Computed values

Ag3Au in Cmcm; BLYP; electronic density of states near the Fermi level (within about 0.2 eV): 0.283 states/eV per atom